Simulation summary

We ran HSE06 on Sc<sub>3</sub>In<sub>3</sub>AlN<sub>7</sub> (space group R3m, rhombohedral) (remark: doubtful: it includes the strain energy of another functional's geometry) and found that its E<sub>f</sub> is -0.89 eV/atom. When Ba<sub>2</sub>SrY<sub>4</sub>O<sub>9</sub> (space group R3, rhombohedral) is calculated with r2SCAN, the E<sub>f</sub> is -3.47 eV/atom. We ran r2SCAN+D3(BJ) on Ga3Al5As4Bi4 (space group R3m) (remark: doubtful: it includes the strain energy of another functional's geometry) and found that its E<sub>f</sub> is -0.17 eV/atom. We ran r2SCAN+SOC on Ba2SrCaAu (space group P4/mmm) and found that its E<sub>f</sub> is -0.34 eV/atom. When TiRhZn (space group C2/c) is calculated with PET-OMat-S (machine-learned potential), the E<sub>f</sub> is -0.55 eV/atom. We ran PBEsol on CoIrGe<sub>2</sub> (space group Pmc2<sub>1</sub>, orthorhombic) and found that its E<sub>f</sub> is -0.31 eV/atom. We ran MACE-MPA-0 (machine-learned potential) on RuRh<sub>4</sub>Al<sub>5</sub> (space group P4/mmm, tetragonal) and found that its E<sub>f</sub> is -1.04 eV/atom. When BaCoCu2O4 (space group P4/mmm) is calculated with PBEsol, the E<sub>f</sub> is -1.20 eV/atom. When InAlO<sub>3</sub> (space group R3m, rhombohedral) is calculated with LDA, the E<sub>f</sub> is -2.63 eV/atom. When Al<sub>2</sub>Se<sub>2</sub>Te (space group I4<sub>1</sub>md, tetragonal) is calculated with PET-OMat-S (machine-learned potential), the E<sub>f</sub> is -0.74 eV/atom. When Hg<sub>4</sub>CdS<sub>3</sub>Se<sub>2</sub> (space group I4mm, tetragonal) is calculated with r2SCAN+SOC, the E<sub>f</sub> is -0.21 eV/atom. We ran BEEF-vdW on CuGeNS (space group P6<sub>3</sub>mc, hexagonal) and found that its E<sub>f</sub> is 0.64 eV/atom. We ran PET-OMat-S (machine-learned potential) on Zr<sub>3</sub>IrGa<sub>5</sub> (space group P-62m, hexagonal) and found that its E<sub>f</sub> is -0.65 eV/atom. We ran PBEsol on AuLiCuPSe<sub>4</sub> (space group I-4, tetragonal) and found that its E<sub>f</sub> is -0.27 eV/atom. We ran r2SCAN on Sc4RuIr3 (space group I4/mmm) and found that its E<sub>f</sub> is -1.04 eV/atom. When TiRhNiCu (space group Pmmm, orthorhombic) is calculated with MACE-MPA-0 (machine-learned potential), the E<sub>f</sub> is -0.48 eV/atom. When Co<sub>2</sub>Al<sub>3</sub> (space group P-3m1, trigonal) is calculated with HSE06, the E<sub>f</sub> is -0.22 eV/atom. When PtGe<sub>3</sub>S<sub>4</sub>Se<sub>2</sub>Te<sub>2</sub> (space group P1, triclinic) is calculated with BEEF-vdW, the E<sub>f</sub> is -0.17 eV/atom. When AlTaW<sub>4</sub> (space group Cmmm, orthorhombic) is calculated with RPA@r2SCAN, the E<sub>f</sub> is 0.04 eV/atom. When MgSe (phase not stated) is measured, the formation enthalpy is -65.2 kcal/mol (298 K). We ran PET-OMat-S (machine-learned potential) on NiAs-type MgSe (space group P6<sub>3</sub>/mmc, hexagonal) and found that its E<sub>f</sub> is -1.22 eV/atom. When LaAuZn2Ge (space group I4mm) is calculated with HSE06 (remark: doubtful: it includes the strain energy of another functional's geometry), the E<sub>f</sub> is -0.65 eV/atom. When In<sub>2</sub>Al<sub>3</sub>N<sub>4</sub>As (space group R3m, rhombohedral) is calculated with HSE06, the E<sub>f</sub> is -0.62 eV/atom. We ran rMS-RPBEl on ScAg<sub>2</sub>InO<sub>4</sub> (space group P-3m1, trigonal) and found that its E<sub>f</sub> is -1.54 eV/atom. We ran PBEsol on Ba<sub>2</sub>CuZnGa<sub>2</sub> (space group P-6m2, hexagonal) and found that its E<sub>f</sub> is -0.24 eV/atom.